Compound, Case, Theory, Remark, "q (E_VBM ≤ E_F ≤ E_CBM, GaN) [e]"
a Ga dangling bond (backed by three N) with Zn in place of the Ga near the interface of SiO2 on the polar faces of GaN, "0.7 Å into the GaN from interface 1, the Ga face, (0001), of GaN against SiO2", DFT-HSE06, one site in one model; shallow levels aren't counted, 0.00